r2SCAN meta-GGA run on KTlBe2F8 [C2/m] finished: electron effective mass = 1.60 electron masses